formula	space group	case	method	remark	result
Ru	P63/mmc	randomly placed Ar atoms on Ru sites, 6.2 per 100 lattice sites	PBEsol	-	shortest Ar–Ar distance 2.57 Å; minimum Ar–Ru nearest-neighbor distance 2.43 Å; shortest Ru–Ru distance 2.36 Å
Ta	Im-3m	randomly placed Ar atoms on Ta sites, 3.0 per 100 lattice sites	PBEsol	many defects may have changed form on relaxing	shortest Ar–Ar distance 2.58 Å; minimum Ar–Ta nearest-neighbor distance 2.51 Å; shortest Ta–Ta distance 2.68 Å